{"compound": "tetragonal AlSbO4", "space_group": "I41md", "method": "r2SCAN", "effective longitudinal optical phonon frequency [meV]": 87}
{"compound": "hexagonal ordered Sr0.5Ca0.5P", "space_group": "P-62m", "method": "r2SCAN+rVV10 and r2SCAN", "effective longitudinal optical phonon frequency [meV]": 34}